A neutral tantalum vacancy in monoclinic TaNb2C3 (P2/m, no. 10) (calculated in a cell of 24 atoms) was studied in PBE, where its density of states within about 0.4 eV of the Fermi level equals 0.318 states/eV per atom.
The (11-20) facet of rhombohedral In2NAs (R3m, no. 160) (7.7-Å-thick slab) was studied in PW91, where its ionization potential equals 4.82 eV.